Computed values

r2SCAN meta-GGA predicts that Sn on Si's site next to interstitial K in alpha-quartz SiO2 in P3221 (charge +1) (remark: such values missed their lab check) has a Si 2p binding energy shift from the defect-free crystal in the initial-state approximation, for one atom 4.2 Å from the defect centre (lower value of 2 site types at this distance) of 0.72 eV and an initial-state Si 2p core-level binding energy shift relative to the pristine crystal for an atom 4.2 Å from the defect center (higher value of 2 inequivalent site types at that distance) of 1.02 eV.
r2SCAN meta-GGA predicts that the Ca_Hf–F_O complex in monoclinic HfO2 (lowest-energy structure taken separately for each charge) (remark: not checked against measurements) has a charge-state -1 relaxation volume, Fermi level pinned to the valence band edge of 8.3 Å³, a defect relaxation volume in charge state -1 at E_F = E_CBM of 7.4 Å³, a rate of change of the formation energy with equibiaxial tensile strain in (001), charge -1, Fermi level at the top of the valence band of -141 meV/% and a rate of change of formation energy with axial tensile strain, stress applied along [100] only, charge -1, electron chemical potential at the valence band maximum of -93 meV/%.